Calculated properties

GaN (gallium mononitride), Fe_Ga center, isotropic average, defect density 1e20 cm-3, +1 charge state, 4 unpaired spins, electron-phonon scattering not included | PBEsol (partly with r²SCAN force constants) + T-matrix and Boltzmann transport (remark: the same calculation in r2SCAN missed its lab check on dopants that give free carriers; the defect's scattering is probably a little low; leaves out scattering by the defect's spin or reorientation; from a small supercell, whose images affect the defect strongly; sensitive to a small gap between the defect's levels) | lattice thermal conductivity at 300 K (free paths limited by boundaries to 20 nm): 16.5 W/(m K) | lattice thermal conductivity at 300 K (free paths limited by boundaries to 100 nm): 36.1 W/(m K) | lattice thermal conductivity at 300 K (free paths limited by boundaries to 1000 nm): 65.8 W/(m K)
Si (elemental silicon), H_i center, charge state +1, free-carrier scattering neglected | r²SCAN + T-matrix and Boltzmann transport (remark: this method missed its lab check on dopants that give free carriers; rough, as an atom is too loosely held to be harmonic) | lattice thermal conductivity at 300 K (1e17 defects/cm³): 165 W/(m K) | lattice thermal conductivity at 300 K (1e18 defects/cm³): 164 W/(m K) | lattice thermal conductivity at 300 K (1e19 defects/cm³): 156 W/(m K) | lattice thermal conductivity at 300 K (1e20 defects/cm³): 126 W/(m K) | lattice thermal conductivity at 300 K (1e21 defects/cm³): 77.0 W/(m K)
ZnO (zinc monoxide), As_Zn center, +1 charge state, 1 × 10²⁰ defects per cm³, excluding scattering by free carriers, isotropic average | PBEsol (partly with r²SCAN force constants) + T-matrix and Boltzmann transport (remark: the same calculation in r2SCAN missed its lab check on dopants that give free carriers; the defect's scattering is probably a little low; rough, as an atom is too loosely held to be harmonic; rough, as it relaxed to another structure than r2SCAN's; that move may be an artifact of one k-point) | lattice thermal conductivity at 300 K (with only the defect's force-constant change): 17.6 W/(m K)
alpha-aluminium oxide, Ba_Al center, charge state -1, off-center Ba, free-carrier scattering neglected, defect concentration 1×10²⁰ cm⁻³, directionally averaged | PBEsol (partly with r²SCAN force constants) + T-matrix and Boltzmann transport (remark: the same calculation in r2SCAN missed its lab check on dopants that give free carriers) | lattice thermal conductivity at 300 K (with only the defect's mass change): 27.3 W/(m K)
β-trisilicon tetranitride, Mn_Si center, isotropic average, defect density 1e20 cm-3, -2 charge state, 5 unpaired spins, electron-phonon scattering not included | PBEsol (partly with r²SCAN force constants) + T-matrix and Boltzmann transport (remark: the same calculation in r2SCAN missed its lab check on dopants that give free carriers; the defect's scattering is probably a little low; leaves out scattering by the defect's spin or reorientation; may not be converged in the phonon mesh; this method makes the pure crystal's conductivity far too high) | lattice thermal conductivity at 300 K (with only the defect's force-constant change): 72.9 W/(m K)
InP (indium monophosphide), Ta_In center, charge state +2, free-carrier scattering neglected, defect concentration 1 × 10²⁰ cm⁻³ | PBEsol (partly with r²SCAN force constants) + T-matrix and Boltzmann transport (remark: the same calculation in r2SCAN missed its lab check on dopants that give free carriers; the defect's scattering is probably a little low; from a small supercell, whose images affect the defect strongly) | lattice thermal conductivity at 300 K (with only the defect's force-constant change): 20.7 W/(m K)
monoclinic gallia, Y_Ga center, octahedral Ga site, neutral charge state, directionally averaged | HSE06 (partly with r²SCAN force constants) + T-matrix and Boltzmann transport (remark: the same calculation in r2SCAN missed its lab check) | lattice thermal conductivity at 300 K (1e17 defects/cm³): 16.2 W/(m K) | lattice thermal conductivity at 300 K (1e18 defects/cm³): 16.2 W/(m K) | lattice thermal conductivity at 300 K (1e19 defects/cm³): 15.9 W/(m K) | lattice thermal conductivity at 300 K (1e20 defects/cm³): 13.9 W/(m K) | lattice thermal conductivity at 300 K (1e21 defects/cm³): 8.89 W/(m K)
GaAs (gallium monoarsenide), C_Ga center, charge state +1, free-carrier scattering neglected | PBEsol (partly with r²SCAN force constants) + T-matrix and Boltzmann transport (remark: the same calculation in r2SCAN missed its lab check on dopants that give free carriers; the defect's scattering is probably a little low) | lattice thermal conductivity at 300 K (1e17 defects/cm³): 35.9 W/(m K) | lattice thermal conductivity at 300 K (1e18 defects/cm³): 35.7 W/(m K) | lattice thermal conductivity at 300 K (1e19 defects/cm³): 34.2 W/(m K) | lattice thermal conductivity at 300 K (1e20 defects/cm³): 26.0 W/(m K) | lattice thermal conductivity at 300 K (1e21 defects/cm³): 13.3 W/(m K)
3C-carborundum, Ge_Si center, 1 × 10²⁰ neutral defects per cubic centimeter | HSE06 (partly with r²SCAN force constants) + T-matrix and Boltzmann transport (remark: the same calculation in r2SCAN missed its lab check; may not be converged in the phonon mesh) | lattice thermal conductivity at 300 K (with only the defect's mass change): 278 W/(m K) | lattice thermal conductivity at 300 K (with only the defect's force-constant change): 512 W/(m K)
rhombohedral ZnInGaO4 (IGZO) (R3m), Y_In center, ordered structural model, uncharged defects at 1 × 10²⁶ m⁻³, orientation-averaged | PBEsol (partly with r²SCAN force constants) + T-matrix and Boltzmann transport (remark: the same calculation in r2SCAN missed its lab check; the real, disordered material conducts heat much less well) | lattice thermal conductivity at 300 K (free paths limited by boundaries to 20 nm): 5.35 W/(m K) | lattice thermal conductivity at 300 K (free paths limited by boundaries to 100 nm): 9.56 W/(m K) | lattice thermal conductivity at 300 K (free paths limited by boundaries to 1000 nm): 16.2 W/(m K)
cubic diamond (carbon), Gd_C center, charge state -1, free-carrier scattering neglected | r²SCAN + T-matrix and Boltzmann transport (remark: this method missed its lab check on dopants that give free carriers) | lattice thermal conductivity at 300 K (1e17 defects/cm³): 2270 W/(m K) | lattice thermal conductivity at 300 K (1e18 defects/cm³): 2050 W/(m K) | lattice thermal conductivity at 300 K (1e19 defects/cm³): 1300 W/(m K) | lattice thermal conductivity at 300 K (1e20 defects/cm³): 349 W/(m K) | lattice thermal conductivity at 300 K (1e21 defects/cm³): 61.4 W/(m K)
rutile tin(IV) oxide (P42/mnm), Ni_Sn center, charge state 0, orientational average | r²SCAN + T-matrix and Boltzmann transport (remark: this method missed its lab check) | lattice thermal conductivity at 300 K (1e17 defects/cm³): 47.1 W/(m K) | lattice thermal conductivity at 300 K (1e18 defects/cm³): 47.0 W/(m K) | lattice thermal conductivity at 300 K (1e19 defects/cm³): 46.0 W/(m K) | lattice thermal conductivity at 300 K (1e20 defects/cm³): 38.9 W/(m K) | lattice thermal conductivity at 300 K (1e21 defects/cm³): 21.9 W/(m K)
monoclinic hafnium dioxide, Ti_Hf center, neutral defects, 1 × 10²⁰ cm⁻³, directionally averaged | HSE06 (partly with r²SCAN force constants) + T-matrix and Boltzmann transport (remark: the same calculation in r2SCAN missed its lab check; the host's anharmonic force constants fit less well than usual) | lattice thermal conductivity at 300 K (with only the defect's mass change): 12.3 W/(m K) | lattice thermal conductivity at 300 K (with only the defect's force-constant change): 11.6 W/(m K)
zinc blende GeSi (F-43m), Pb_Si center, ordered approximant, 1×10²⁶ neutral defects/m³ | PBEsol (partly with r²SCAN force constants) + T-matrix and Boltzmann transport (remark: the same calculation in r2SCAN missed its lab check; the real, disordered material conducts heat much less well) | lattice thermal conductivity at 300 K (with only the defect's mass change): 38.5 W/(m K) | lattice thermal conductivity at 300 K (with only the defect's force-constant change): 75.3 W/(m K)
AlN (aluminium nitride), Cd_Al center, -1 charge state, 1 × 10²⁰ defects per cm³, excluding scattering by free carriers, isotropic average | HSE06 (partly with r²SCAN force constants) + T-matrix and Boltzmann transport (remark: the same calculation in r2SCAN missed its lab check on dopants that give free carriers; from a small supercell, whose images affect the defect strongly) | lattice thermal conductivity at 300 K (with only the defect's mass change): 144 W/(m K)
MgO (magnesium monoxide), Li_Mg center, charge state -1, free-carrier scattering neglected, defect concentration 1 × 10²⁰ cm⁻³ | r²SCAN + T-matrix and Boltzmann transport (remark: this method missed its lab check on dopants that give free carriers; the defect's scattering is probably a little low) | lattice thermal conductivity at 300 K (with only the defect's force-constant change): 47.0 W/(m K)